DFT results

Au2AgAl intermetallic [Cmmm]
functional: LDA
density of states within about 0.2 eV of the Fermi level: 0.264 states/eV per atom
mean Fermi velocity: 10.50 10⁵ m/s

TaWGe2Si2 [C2/m]
functional: HSE06
density of states within about 0.2 eV of the Fermi level: 0.207 states/eV per atom